At the HSE06 ΔSCF on r2SCAN+rVV10 geometries level, a C atom (bonded to 3 H and N; C-N 1.42 Å) of intact adsorbed Ta(NMe2)5 on hydroxylated monoclinic ZrO2(-111), with 4.5 bridging OH per nm² (coverage 0.75 per nm²) (remark: its lab check passed, but had no case like this; at best metastable, as a reacted form is lower; a bond of the surface opens) shows an EB(C 1s) (adsorbate-free surface E_vac = 0, calibrated to one experimental line) of 289.82 eV.

At the r2SCAN ΔSCF on r2SCAN+rVV10 geometries level, a C atom (in C8H19N2OW; bonded to 3 H and C; one of 6 alike) of the adsorbed product of the step O-W(NtBu)2(NMe2)* + H2O → O-W(NtBu)2(OH)* + HNMe2 (earlier: W(NtBu)2(NMe2)2 binds at O-H and loses NMe2 as HNMe2) on amorphous InGaZnO4 surface with OH at an areal density of 6.9 nm⁻² (surface concentration Γ = 0.86 nm⁻²) (remark: its lab check passed, but had no case like this; one small patch, and a learned potential made the glass; the surface is metastable, as it has a lower form; the product may have lower forms) shows an EB(C 1s) (adsorbate-free surface E_vac = 0, calibrated to one experimental line) of 289.54 eV.

According to HSE06 ΔSCF on r2SCAN+rVV10 geometries, a C atom (bonded to O and 3 C; one of 4 alike) of intact adsorbed Hf(OtBu)4 on amorphous Al2O3 surface with OH at an areal density of 7.2 nm⁻² (surface concentration Γ = 0.45 nm⁻²) (remark: its lab check passed, but had no case like this; one small patch, and a learned potential made the glass; the surface is metastable, as it has a lower form; partly dissociated, with a bond stretched by over 18%; a bond of the surface opens) has an EB(C 1s) (adsorbate-free surface E_vac = 0, calibrated to one experimental line) of 291.44 eV.

At the PBEsol ΔSCF on r2SCAN+rVV10 geometries level, a C atom (in C5O5W; bonded to O and W) of reacted W(CO)6 (split into C5O5W (on Cu) and CO (on Cu)) on bare Cu(100) (coverage 0.99 per nm²) (remark: its lab check passed, but had no case like this; other products may be lower; a charge-transfer final state, so the main line may lie higher) shows a C 1s binding energy (referenced to the Fermi level, calibrated to one measured line) of 286.14 eV.

At the RPBE ΔSCF on r2SCAN+rVV10 geometries level, a C atom (bonded to 3 H and N; C-N 1.48 Å; one of 2 alike) of intact adsorbed AlH3(NMe3) on p(2×2)-O/Ir(111) (0.25 ML, fcc hollow) (surface concentration Γ = 0.98 nm⁻²) (remark: its lab check passed, but had no case like this; at best metastable, as a reacted form is lower) shows a C 1s binding energy (referenced to the Fermi level, calibrated to one measured line) of 284.98 eV.

According to RPBE ΔSCF on r2SCAN+rVV10 geometries, a C atom (bonded to N and 3 C) of intact adsorbed Ta(NtBu)(NEt2)3 on bare Ru(0001) slab (surface concentration Γ = 0.63 nm⁻²) (remark: its lab check passed, but had no case like this) has a C 1s binding energy (referenced to the Fermi level, calibrated to one measured line) of 286.02 eV.

At the PBEsol ΔSCF on r2SCAN+rVV10 geometries level, a C atom (in C5H5Co; bonded to H, 2 C and Co; one of 5 alike) of the adsorbed product of the step Co(C5H5)(CO)* → Co(C5H5)* + CO* (earlier: CoCp(CO)2 dissociates at its bond to CO) on bare W(110) slab (surface concentration Γ = 0.88 nm⁻²) (remark: its lab check passed, but had no case like this; the product may have lower forms) shows a C 1s binding energy (referenced to the Fermi level, calibrated to one measured line) of 284.29 eV.

According to PBEsol ΔSCF on r2SCAN+rVV10 geometries, a C atom (bonded to 3 H and In; one of 3 alike) of intact adsorbed InMe3 on bare CoSi2(111), ending in a Si-Co-Si trilayer (coverage 0.91 per nm²) (remark: its lab check passed, but had no case like this; at best metastable, as a reacted form is lower) has a C 1s binding energy (referenced to the Fermi level, calibrated to one measured line) of 282.08 eV.

At the r2SCAN ΔSCF on r2SCAN+rVV10 geometries level, a C atom (bonded to 3 H and Al; C-Al 1.96 Å) of intact adsorbed AlMe2Cl on α-quartz SiO2(10-10) with 7.6 vicinal silanols per nm² (coverage 0.76 per nm²) (remark: its lab check passed, but had no case like this) shows an EB(C 1s) (adsorbate-free surface E_vac = 0, calibrated to one experimental line) of 288.94 eV.

At the HSE06 ΔSCF on r2SCAN+rVV10 geometries level, a C atom (bonded to 2 C and N) of intact adsorbed aniline on hydroxylated monoclinic HfO2(-111), with 2.3 terminal OH, 2.3 bridging OH and 2.3 H2O per nm² (coverage 0.76 per nm²) (remark: its lab check passed, but had no case like this) shows an EB(C 1s) (adsorbate-free surface E_vac = 0, calibrated to one experimental line) of 291.11 eV.

According to r2SCAN ΔSCF on r2SCAN+rVV10 geometries, a C atom (in C3H7Cl2Si; bonded to 2 H and 2 C) of reacted Si(nPr)Cl3 (split into C3H7Cl2Si (on Cu and O) and Cl (on Cu)) on bare, unpassivated (111) Cu2O (surface concentration Γ = 0.81 nm⁻²) (remark: its lab check passed, but had no case like this; another termination may be more stable; the surface is metastable, as it has a lower form; includes a rearrangement of the slab; other products may be lower) has an EB(C 1s) (adsorbate-free surface E_vac = 0, calibrated to one experimental line) of 290.41 eV.

At the PBEsol ΔSCF on r2SCAN+rVV10 geometries level, a C atom (in C6H18N3Ti; bonded to 3 H and N; C-N 1.46 Å) of the adsorbed product of the step Ti(NMe2)4 → Ti(NMe2)3* + NMe2* on bare, unpassivated (10-10) AlN (surface concentration Γ = 1.08 nm⁻²) (remark: its lab check passed, but had no case like this; the product may have lower forms) shows an EB(C 1s) (adsorbate-free surface E_vac = 0, calibrated to one experimental line) of 290.24 eV.

According to PBEsol ΔSCF on r2SCAN+rVV10 geometries, a C atom (in CH3; bonded to 3 H, and to Ga of the surface) of reacted AlMe2Cl (split into CH3AlCl (on Ga and O) and CH3 (on Ga)) on clean (010) surface of β-Ga2O3 (surface concentration Γ = 0.73 nm⁻²) (remark: its lab check passed, but had no case like this; the surface is metastable, as it has a lower form; other products may be lower) has an EB(C 1s) (adsorbate-free surface E_vac = 0, calibrated to one experimental line) of 289.21 eV.

At the r2SCAN ΔSCF on r2SCAN+rVV10 geometries level, a C atom (in C4H12NSi; bonded to 3 H and Si, and to Ta of the surface) of reacted SiMe2(NMe2)2 (split into C4H12NSi (on Ta), C2H5N (on Ta) and H (on Ta)) on bare Ta(110) slab (surface concentration Γ = 0.81 nm⁻²) (remark: its lab check passed, but had no case like this; other products may be lower) shows a C 1s binding energy (referenced to the Fermi level, calibrated to one measured line) of 284.03 eV.

At the HSE06 ΔSCF on r2SCAN+rVV10 geometries level, a C atom (in C9H21O3Ti; bonded to 3 H and C; one of 6 alike) of the adsorbed product of the step O-H* + Ti(OiPr)4 → O-Ti(OiPr)3* + iPrOH on hydroxylated wurtzite ZnO(0001) (5.6 bridging OH/nm²) (surface concentration Γ = 0.92 nm⁻²) (remark: its lab check passed, but had no case like this; the slab has an unscreened polarization field; the slab's own field lowers the top's lines by roughly 0.2 eV against the substrate's; the product may have lower forms) shows an EB(C 1s) (adsorbate-free surface E_vac = 0, calibrated to one experimental line) of 287.81 eV.

At the r2SCAN ΔSCF on r2SCAN+rVV10 geometries level, a C atom (in C6H6N; bonded to H and 2 C; one of 4 alike) of reacted aniline (split into C6H6N (on Si) and H (on N)) on clean (10-10) surface of β-Si3N4 (surface concentration Γ = 0.76 nm⁻²) (remark: its lab check passed, but had no case like this; other products may be lower; less sure, as electrons probably drifted into a level that the hole pulls down) shows an EB(C 1s) (adsorbate-free surface E_vac = 0, calibrated to one experimental line) of 290.99 eV.

At the PBEsol ΔSCF on r2SCAN+rVV10 geometries level, a C atom (in CH3; bonded to 3 H, and to Ti of the surface) of the adsorbed product of the step AlMe2(OiPr) → AlMe(OiPr)* + Me* on bare, unpassivated (100) TiN (surface concentration Γ = 0.86 nm⁻²) (remark: its lab check passed, but had no case like this; the program warned about the relaxation's electronic state; the product may have lower forms; the hole is probably overscreened in this small cell) shows a C 1s binding energy (referenced to the Fermi level, calibrated to one measured line) of 283.18 eV.

At the PBEsol ΔSCF on r2SCAN+rVV10 geometries level, a C atom (bonded to 3 H and N; one of 8 alike) of intact adsorbed Zr(NMe2)4 on Si(100)-(2×1), with one NH2 and one H on each dimer, and every NH2 on the same side of the row (coverage 0.85 per nm²) (remark: its lab check passed, but had no case like this) shows an EB(C 1s) (adsorbate-free surface E_vac = 0, calibrated to one experimental line) of 289.69 eV.

At the r2SCAN ΔSCF on r2SCAN+rVV10 geometries level, a C atom (in C6H18N3Si; bonded to 3 H and N; 4.7 Å above the adsorbate-free surface's top heavy atom; one of 5 alike) of reacted SiH(NMe2)3 (split into C6H18N3Si (on Pd) and H (on Pd)) on bare Pd(111) (coverage 0.95 per nm²) (remark: its lab check passed, but had no case like this; other products may be lower; the hole is probably overscreened in this small cell; a charge-transfer final state, so the main line may lie higher) shows a C 1s binding energy (referenced to the Fermi level, calibrated to one measured line) of 286.10 eV.

According to r2SCAN ΔSCF on r2SCAN+rVV10 geometries, a C atom (in C4F6; bonded to 2 F and C, and to Si of the surface) of reacted hexafluorobutadiene (inserted into a surface Ge-Si bond) on Si0.5Ge0.5(100) with all dimers as OH–Si–Ge–H, alternating in orientation along the row (surface concentration Γ = 0.82 nm⁻²) (remark: its lab check passed, but had no case like this; one random arrangement of the alloy; other products may be lower) has an EB(C 1s) (adsorbate-free surface E_vac = 0, calibrated to one experimental line) of 293.10 eV.

At the PBEsol ΔSCF on r2SCAN+rVV10 geometries level, a C atom (bonded to H and 2 C) of intact adsorbed acetylacetone (enol) on clean (111) facet of bixbyite-structured In2O3 (surface concentration Γ = 0.56 nm⁻²) (remark: at best metastable, as a reacted form is lower) shows an EB(C 1s) (adsorbate-free surface E_vac = 0, calibrated to one experimental line) of 288.79 eV.

According to r2SCAN ΔSCF on r2SCAN+rVV10 geometries, a C atom (in C2H5O; bonded to 3 H and C) of reacted EtOH (split into C2H5O (on Ta) and H (on Ta)) on bare θ-TaN(0001), ending in Ta (surface concentration Γ = 1.12 nm⁻²) (remark: its lab check passed, but had no case like this; the surface is metastable, as it has a lower form; other products may be lower) has a C 1s binding energy (referenced to the Fermi level, calibrated to one measured line) of 284.92 eV.

At the RPBE ΔSCF on r2SCAN+rVV10 geometries level, a C atom (bonded to H and 2 C) of intact adsorbed NiCp2 on bare, unpassivated (110) RuAl (surface concentration Γ = 1.00 nm⁻²) (remark: its lab check passed, but had no case like this; partly dissociated, with a bond stretched by over 18%) shows a C 1s binding energy (referenced to the Fermi level, calibrated to one measured line) of 283.53 eV.

At the r2SCAN ΔSCF on r2SCAN+rVV10 geometries level, a C atom (bonded to 3 H and N; one of 8 alike) of intact adsorbed Ti(NMe2)4 on bare, unpassivated (10-10) GaN (surface concentration Γ = 1.01 nm⁻²) (remark: its lab check passed, but had no case like this; partly dissociated, with a bond stretched by over 18%) shows an EB(C 1s) (adsorbate-free surface E_vac = 0, calibrated to one experimental line) of 290.63 eV.

According to HSE06 ΔSCF on r2SCAN+rVV10 geometries, a C atom (in C6H17HfN2O; bonded to 2 H, N and C; one of 2 alike) of the adsorbed product of the step O-Hf(NEtMe)3* + H2O → O-Hf(NEtMe)2(OH)* + HNEtMe (earlier: Hf(NEtMe)4 binds at O-H and loses NEtMe as HNEtMe) on hydroxylated hexagonal La2O3(0001) with a surface OH concentration of 10.0 × 10¹⁴ cm⁻² (surface concentration Γ = 0.83 nm⁻²) (remark: its lab check passed, but had no case like this; one of several forms of this termination; the surface is metastable, as it has a lower form; the product may have lower forms; a little less sure, as it converged slowly) has an EB(C 1s) (adsorbate-free surface E_vac = 0, calibrated to one experimental line) of 289.40 eV.